Within r2SCAN, Nb2CrMn (P4/mmm) is found to have a Nb–Cr nearest-neighbor distance of 2.66 Å and a Nb–Mn nearest-neighbor distance of 2.66 Å.

PbO (plumbous oxide) (Aem2) was studied in r²SCAN+rVV10, where its Pb–O nearest-neighbor distance equals 2.22 Å.